Computed values

InGaZnO4 in a low-density amorphous state at 4.75 g/cm³, O atom (bonded to 2 In and 1 Ga; 3.37 Å from the defect) at an O vacancy (charge 0; the missing O was bonded to 2 In and 1 Ga; nearest metals In at 1.5 Å, Ga at 1.9 Å, Zn at 3.0 Å, In at 3.1 Å and Ga at 3.4 Å) | r²SCAN (remark: such values missed their lab check; a learned potential made the glass; includes a lasting rearrangement of the glass) | C_Q (e²qQ/h) of ¹⁷O: 5.30 MHz | η (EFG): 0.89